1. Rb₅Lu(O₂)₄ [I222, #23]: DFT (r2SCAN) electronic permittivity by r2SCAN 2.43
2. BaAgSb [P6₃/mmc, #194]: DFT-PBE density 6.30 g/cm³, energy above competing phases -121 meV/atom, cohesive energy 3.17 eV/atom
3. post-perovskite sodium magnesium trifluoride: AFQMC on the volume (against r²SCAN) correction by AFQMC to the volume 0.6 %
4. MnReF₆ [R3, #146]: r²SCAN+U volume 15 Å³/atom
5. Ge2SeS [Pmn21]: a fit to the RPA's screening (on r²SCAN's bands) inverse range of the screening 1.23 Å⁻¹
6. GdCo₂S [P4mm, #99]: DFT (r2SCAN) density 7.79 g/cm³, energy above competing phases 565 meV/atom, cohesive energy 4.68 eV/atom, states at Fermi level 0.36 per eV per atom
7. KFe₂Mo₂O₁₀H₃ [C2/m, #12]: a study of an altermagnet's splitting in HSE06 (with r²SCAN+U's k-mesh correction) mean altermagnetic splitting in HSE06 0.050 eV
8. Rb₃LuBr₆ [R3̄c, #167]: r²SCAN+rVV10 density 4.06 g/cm³, energy above competing phases 12 meV/atom, cohesive energy 3.66 eV/atom